Calculated properties

Ti2Cr2C3 [R-3m] by GGA-PBEsol (remark: doubtful: the cell is unstable against strain in DFT) -> C11 408.4 GPa, C12 161.5 GPa, C13 131.4 GPa, C33 349.6 GPa, C44 -29.45 GPa
Pb4Zn2Se5Te [P-3m1] by PET-OMat-S (machine-learned potential) -> C11 43.98 GPa, C12 58.27 GPa, C13 37.79 GPa, C33 78.90 GPa, C44 11.71 GPa
In2Sn5 [R-3m] by PET-OMat-S (machine-learned potential) -> C11 46.18 GPa, C12 34.02 GPa, C13 13.68 GPa, C33 37.55 GPa, C44 3.15 GPa
Pb2CdSeO6 [Fm-3m] by vdW-DF-cx (remark: doubtful: the cell is unstable against strain in DFT) -> C11 213.4 GPa, C12 74.53 GPa, C44 -55.53 GPa
TiCoNi2Ge2 [P4mm] by HSE (remark: doubtful) -> C11 -77.14 GPa, C12 331.1 GPa, C13 102.6 GPa, C33 267.7 GPa, C44 48.51 GPa
AgIn8 [I4/mmm] by PET-OMAD-S (machine-learned potential) -> C11 56.07 GPa, C12 37.27 GPa, C13 43.43 GPa, C33 49.81 GPa, C44 10.18 GPa
SnGeAs2 [I-42d] by PET-OMat-S (machine-learned potential) (remark: doubtful: it relaxed to a cell whose proportions differ from the given one's by over 8%) -> C11 89.69 GPa, C12 60.04 GPa, C13 20.07 GPa, C33 28.10 GPa, C44 5.93 GPa
CuScSeTe [R3m] by PET-OMat-S+D3(BJ) (machine-learned potential) -> C11 84.70 GPa, C12 63.88 GPa, C13 44.19 GPa, C33 57.11 GPa, C44 -2.17 GPa
Hg2BeSeTe2 [P3m1] by r²SCAN (remark: doubtful: the cell is unstable against strain in DFT) -> C11 33.20 GPa, C12 59.35 GPa, C13 34.84 GPa, C33 94.13 GPa, C44 14.01 GPa
Y2Rh6Al3B [P-6m2] by MACE-MPA-0 (machine-learned potential) -> C11 60.40 GPa, C12 253.3 GPa, C13 113.9 GPa, C33 246.0 GPa, C44 60.30 GPa
FrRb2VTe4 [I-42m] by PET-MAD-S 1.6 (machine-learned potential) -> C11 26.82 GPa, C12 5.75 GPa, C13 4.42 GPa, C33 25.57 GPa, C44 -2.31 GPa
SrNa2S2 [I4/mmm] by PET-OMAD-S (machine-learned potential) (remark: doubtful: the cell is unstable against strain in DFT) -> C11 80.08 GPa, C12 10.13 GPa, C13 19.19 GPa, C33 103.3 GPa, C44 -3.32 GPa